| Compound | Space group | Case | Theory | Theoretical bandgap energy [eV] |
|---|---|---|---|---|
| ZnV₂O₄ | I4₁/amd | under 4 GPa | PBEsol+DMFT | 0.00 |